{"compound": "a-InZnO (In:Zn = 5:1)", "system": "In atom (neighbours O at 2.07, 2.10, 2.11, 2.23 and 2.36 Å; nearest metal In at 3.10 Å; 1.95 Å from the defect) at an O vacancy (charge +2; the missing O was bonded to 2 In and 1 Zn; nearest metals In at 1.9 Å, Zn at 2.0 Å, In at 2.2 Å, In at 3.0 Å and In at 3.2 Å)", "method": "HSE06 on r2SCAN geometries", "remark": "such values missed their lab check, which had only other elements; a learned potential made the glass; the structure isn't a minimum in HSE06; the sign means little, as η is near 1", "QCC C_Q for In-115 [MHz]": 296, "electric field gradient asymmetry parameter": 0.98}
{"compound": "reaction Ti(N(CH3)2)3Cp(NH)* → Ti(N(CH3)2)2Cp(NH)* + N(CH3)2* on N/Ti-terminated TiN(100)", "method": "r2SCAN+rVV10//rev-vdW-DF2", "remark": "the same calculation in rev-vdW-DF2 missed its lab check", "activation barrier relative to the adsorbed reactant [eV]": 0.03}
{"compound": "a-Al2O3 with an OH site density of 7.2 sites/nm²", "system": "bis(ethylcyclopentadienyl)ruthenium adsorbed on a full inhibitor layer of acetic acid (bound by AcOH + OH* → C2H3O2* + H2O; 5.4 per nm²), less one molecule per cell,, 1.11 nm² of surface per supercell", "method": "transition-state theory on rev-vdW-DF2//r2SCAN+rVV10", "remark": "not checked against measurements; one patch of a glass that a learned potential made; the reference layer relaxed to a lower form; the slab has a lower form; with estimated vibrations", "activation energy for molecular desorption from the Arrhenius equation at 250 °C [eV]": 0.68, "log10[k_des,mol (s⁻¹)] at 150 °C": 10.1, "log10[k_des,mol (s⁻¹)] at 250 °C": 11.7, "log10[k_des,mol (s⁻¹)] at 350 °C": 12.7}
{"compound": "gas-phase dissociative electron attachment e⁻ + SbH2Me → SbH2⁻ + CH3", "method": "CCSD(T)//ωB97X-D3(BJ)", "remark": "not checked against measurements", "reaction threshold energy from thermochemistry at 0 K [eV]": 1.02}